r²SCAN run on Fe3Pd4Co [I4/mmm, No. 139] finished: theoretical band gap = 0.00 eV
HSE12s run on Ba3YHf2O9 [P-3m1, No. 164] finished: elastic constant C44 = 96.20 GPa, Poisson's ratio (Hill average) = 0.265
r²SCAN run on Mg3Nb6O11 [P-3m1, No. 164], lutetium-for-magnesium substitution (Lu_Mg) (6-fold site), 1 out of 6 finished: lattice constant a = 6.057 Å, lattice constant c = 7.573 Å, mean distance from the doped site to its 6 nearest neighbours = 2.180 Å, change in volume per atom = 1.702 %
DFT-LDA run on CdZn7S8 [Pm, No. 6], phosphorus-for-sulfur substitution (P_S) (site 6 of 8), 1 out of 16 (remark: doubtful) finished: net spin moment of the cell = 0.333 μB, largest spin moment on one atom = 0.169 μB
DFT-LDA run on Cu4ZnCdGe2Te8 [C2, No. 5] (remark: doubtful: it includes the strain energy of another functional's geometry) finished: energy of mixing from Cu2CdGeTe4 and Cu2ZnGeTe4 in the C2 structure = 2.437 meV/atom
GGA-PBEsol run on Cd4ZnS5 [Imm2, No. 44] finished: formation energy = -0.65 eV per atom
r²SCAN run on Hf8CN4 [R-3m, No. 166], zirconium-for-hafnium substitution (Zr_Hf) (3-fold site), 1 out of 32 finished: density of states within about 0.4 eV of the Fermi level = 0.418 states/eV per atom
GGA-PBEsol run on CeTeCl [P4/nmm] finished: formation energy = -1.76 eV per atom